First-principles data

crystal & system & theory & remark & desorption energy of the etch product [eV] \\
\hline
fluorinated α-Al2O3 (0001) surface with an F coverage of 10.2 nm⁻² & reaction AlBr2* + F* → Al vacancy + AlFBr2(g) at a top Al atom (originally bonded to 3 F and 3 O), in a rebuilt form of the surface, 1.37 nm² cell & RPBE//r2SCAN+rVV10 & not checked against measurements; the starting site has a lower form; the surface has many rebuilt forms, and lower ones may exist & 2.44 \\
β-ZrF4(100) & reaction Zr(CH3)2* + 2 F* → Zr vacancy + ZrF2(CH3)2(g) at a top Zr atom (originally bonded to 6 F), 1.54 nm² cell & ωB97M-V//r2SCAN+rVV10 & not checked against measurements & 3.37 \\
β-ZrF4(100) & reaction Zr(CF3COO)* + 3 F* → Zr vacancy + ZrF3(CF3COO)(g) at a top Zr atom (originally bonded to 6 F), 1.54 nm² cell & rev-vdW-DF2//r2SCAN+rVV10 & not checked against measurements & 3.11 \\
HfF4(100) with an extra HfF4 formula unit & reaction Hf(NH3)* + 4 F* → HfF4(NH3)(g) at the added Hf atom (originally bonded to 6 F), 1.52 nm² cell & RPBE//r2SCAN+rVV10 & not checked against measurements & -0.14 \\
fluorinated wurtzite ZnO(10-10) with 11.9 F/nm² & reaction Zn(NMe2)* + F* → Zn vacancy + ZnF(NMe2)(g) at a top Zn atom (originally bonded to 4 F and 1 O), 1.34 nm² cell & HSE06-D3(BJ)//r2SCAN+rVV10 & not checked against measurements; the surface is metastable, as it has a lower form & 3.09 \\
SrF2(111) & reaction SrH2* → Sr vacancy + SrH2(g) at a top Sr atom (originally bonded to 7 F), 1.29 nm² cell & rev-vdW-DF2//r2SCAN+rVV10 & not checked against measurements & 5.91 \\
α-AlF3(11-20) & reaction Al(Me2amd)* + 2 F* → Al vacancy + AlF2(Me2amd)(g) (Me2amd = N,N'-dimethylacetamidinate) at a top Al atom (originally bonded to 5 F), 1.39 nm² cell & RPBE//r2SCAN+rVV10 & not checked against measurements & 1.89 \\
a-HfO2 with 6.7 F/nm² & reaction Hf(Me2amd)3* + F* → Hf vacancy + HfF(Me2amd)3(g) (Me2amd = N,N'-dimethylacetamidinate) at a top Hf atom (originally bonded to 5 F and 1 O), 1.19 nm² cell & r2SCAN+rVV10 & not checked against measurements; a state may be metastable; crowded by its periodic images; one patch of a glass that a learned potential made; the surface is metastable, as it has a lower form & 5.08 \\
fluorinated monoclinic ZrO2(-111), with 18.0 F per nm² & reaction Zr(hfac)4* → Zr vacancy + Zr(hfac)4(g) at a top Zr atom (originally bonded to already come out onto the surface, 6.4 Å from its site, and has 6 F), in a rebuilt form of the surface, 1.33 nm² cell & HSE06-D3(BJ)//r2SCAN+rVV10 & not checked against measurements; crowded by its periodic images; the surface has many rebuilt forms, and lower ones may exist; the surface is metastable, as it has a lower form & 1.83 \\
LaCl3(10-10) slab & reaction La(TMEDA)* + 3 Cl* → La vacancy + LaCl3(TMEDA)(g) (TMEDA = tetramethylethylenediamine) at a top La atom (originally bonded to 8 Cl), 1.96 nm² cell & r2SCAN+rVV10 & not checked against measurements; a state may be metastable & 3.91 \\
fluorinated β-Ga2O3(010) with 11.6 F/nm² & reaction Ga(OiPr)3* → Ga vacancy + Ga(OiPr)3(g) at a top Ga atom (originally bonded to 3 F and 2 O), 1.37 nm² cell & ωB97M-V//r2SCAN+rVV10 & not checked against measurements; a state may be metastable; the surface is metastable, as it has a lower form & 5.78 \\
fluorinated (111) surface of cubic bixbyite In2O3, 3.4 F atoms/nm² & reaction In(NH3)2* + 3 F* → In vacancy + InF3(NH3)2(g) at a top In atom (originally bonded to 3 O and 3 F), 1.78 nm² cell & rev-vdW-DF2//r2SCAN+rVV10 & not checked against measurements; a state may be metastable & 2.93 \\
CuCl2(001) & reaction Cu(dmae)2* → Cu vacancy + Cu(dmae)2(g) (dmae = 2-dimethylaminoethoxide) at a top Cu atom (originally bonded to 4 Cl), 1.67 nm² cell & r2SCAN+rVV10 & not checked against measurements; a ligand is more a radical than an anion; a lower magnetic state may exist; a state may be metastable; its electronic state is in doubt & 2.64 \\
LaF3(0001) slab & reaction La(OH)* + 2 F* → La vacancy + LaF2(OH)(g) at a top La atom (originally bonded to 9 F), 1.33 nm² cell & ωB97M-V//r2SCAN+rVV10 & not checked against measurements & 6.62 \\
CoCl2(10-14) slab & reaction Co(NH3)* + 2 Cl* → Co vacancy + CoCl2(NH3)(g) at a top Co atom (originally bonded to 5 Cl), 1.49 nm² cell & RPBE//r2SCAN+rVV10 & not checked against measurements & 0.58 \\